| Compound | System | Theory | Remark | H passivation (binding) energy vs. interstitial H at 1.8 Å depth in amorphous Si$_3$N$_4$, E$_F$ − E$_V$ = E$_g$/2 in GaN, positive if bound [eV] | H binding energy, E$_F$ at the bottom of the GaN conduction band, reference interstitial H 1.8 Å into amorphous Si$_3$N$_4$, positive when bound [eV] |
|---|---|---|---|---|---|
| •N≡Si2Ga dangling bond with an added H, near the interface of Si$_3$N$_4$ on polar-face GaN | 1.3 Å into amorphous Si$_3$N$_4$ from interface 1 (Ga face, (0001), of GaN) | DFT-r2SCAN | one site in one model; a lower structure may be missing; not checked against measurements | -0.17 | -0.17 |